Crystal & Symmetry & System & Theory & Remark & Defect formation enthalpy ΔH$_{f}$ [eV] \\
\hline
Sn5S6Se4 & P-3m1 & neutral S vacancy (site 1 of 3), 45-atom cell, from the pure elements & r2SCAN-L & doubtful: it includes the strain energy of another functional's geometry & 1.43 \\
ZnIn2S4 & P63mc & neutral S vacancy (next to 3 In and 1 Zn), 42-atom cell, from the pure elements & vdW-DF-C09 & doubtful: it includes the strain energy of another functional's geometry & 2.09 \\
TiPdNi4 & F-43m & neutral Ti-on-Pd antisite, 24-atom cell, from the pure elements & MACE-MPA-0 (machine-learned potential) & - & -0.73 \\
orthorhombic Ba$_{4}$Ga$_{3}$Ge & Pmm2 & $\mathrm{Va_{Ga}}$[0] (site 2 of 3), 32-site supercell, all Δμ = 0 relative to the elemental phases & SevenNet-0 (machine-learned potential) & - & 0.82 \\